Simulation summary

DFT-LDA run on TiCu2Ni3 (Imm2) finished: average volume per atom = 11.3 Å³ per atom
r2SCAN meta-GGA run on orthorhombic Pt3Pd5W (Imm2, No. 44) finished: average volume per atom = 15.1 Å³ per atom